DFT results

Compound, Symmetry, Case, Functional, Remark, Result
CaHf4Zn5, P4/mmm, "(110) surface, 7.0 Å film", HSE, -, WF 4.04 eV
CaY2Ag6, P6/mmm, "(10-10) surface, 14.0 Å film", r²SCAN, -, surface formation energy 1.09 J/m^2
MgMnRhPt, -, "thin (110)-oriented layer, about 9 Å thick, with Zn for the outermost Mg", HSE, -, N(E) within ~0.2 eV of E_F 0.225 states/eV per atom; spin polarisation in the vicinity of the Fermi level -28.05 %; maximum site-projected spin moment 4.433 Bohr magnetons
LiSbO3, R-3c, -, HISS, -, theoretical direct band gap 4.990 eV
HfS2Cl2, C2/m, -, optB86b-vdW, -, direction-averaged hole mass m_h (harmonic mean) 2.643 m0
Ni6Zn2Ge, P-62m, "(10-10) surface, 17.6 Å film", r²SCAN, -, N(E) within ~0.2 eV of E_F 0.766 states/eV per atom
Ta3CN2, P-6m2, -, HISS, -, N(E) within ~0.4 eV of E_F 0.292 states/eV per atom
Ti2CoCu, P4mm, "(110) surface, 8.6 Å film", r2SCAN+rVV10, doubtful, magnetization M 0.08 μ_B/atom
RuIrS4, P21/c, -, MACE-MPA-0 (machine-learned potential), -, Voigt–Reuss–Hill shear modulus 129.9 GPa; Young's modulus E in the Hill approximation 322.9 GPa; ω_max(Γ) of the simulation cell 375.4 cm⁻¹; energy relative to the composition-weighted average of IrS2 and RuS2 in their Pa-3 forms -15.13 meV per atom; isotropic Poisson ratio (VRH) 0.243; polycrystalline longitudinal elastic wave velocity v_l 7.092 km/s
Hf3Ti2Se10, C2/m, -, HISS, -, theoretical direct band gap 1.041 eV
PdAuIn, R-3m, -, GGA-PBEsol, -, volume per atom 19.0 A^3/atom
AlB4N4As, I-4m2, "neutral Al-on-As antisite, 50-atom cell", GGA-PBEsol, -, N(E) within ~0.4 eV of E_F 0.123 states/eV per atom